DFT results

Si5C3 in P-43m, cubic, manganese atom occupying a silicon lattice site (Mn_Si) (next to 4 Si), 1 in 20 by PET-OMat-S (machine-learned potential) → substitution energy 2.48 eV
TaWS4 in P-6m2, hexagonal, bismuth atom occupying a tantalum lattice site (Bi_Ta), 1 in 4 by rev-vdW-DF2 → substitution energy 5.29 eV
GaIn3O6 in R3, rhombohedral, zirconium atom occupying an indium lattice site (Zr_In) (site 2 of 3), 1 in 12 by DFT-PBEsol → substitution energy -4.28 eV
rock-salt lead(II) telluride, indium atom occupying a lead lattice site (In_Pb), 1 in 16 by DFT-PBEsol (remark: doubtful) → substitution energy 0.48 eV